Simulation summary

crystal, functional, remark, insulator mass density ρ [g/cm3], high-frequency dielectric constant of the insulator
a-Al0.8B0.2O1.5/GaN gate stack, r²SCAN, a learned potential made the glass, 2.588, 2.469